Simulation summary

compound	space group	functional	remark	result
1T-tantalum(IV) sulfide	-	optB88-vdW	-	D(E) averaged from about 0.2 eV below to about 0.2 eV above EF 0.541 states/eV per atom; average band velocity magnitude at EF 4.935 10⁵ m/s
CaMn2As2	No. 11	HSE06 hybrid DFT	doubtful: it relaxed to a cell whose proportions differ from the given one's by over 8%	magnetic moment per atom 2.00 μB/atom